First-principles data

C2Ge5Sn [#35]
functional: LDA
density of states within about 0.2 eV of the Fermi energy: 0.119 states/eV per atom

Ta5Mo [P-3m1]
functional: r²SCAN+SOC
density of states within about 0.2 eV of the Fermi energy: 1.102 states/eV per atom

RhSnZn [#216]
functional: TPSS
density of states within about 0.2 eV of the Fermi energy: 0.499 states/eV per atom
average band velocity magnitude at EF: 8.469 10⁵ m/s

AgCo2Ti2 [#71]
functional: r2SCAN
remark: doubtful
density of states within about 0.2 eV of the Fermi energy: 0.603 states/eV per atom
electron spin polarization in an energy window around EF: 5.04 %
largest local magnetic moment (spin contribution): 1.058 μB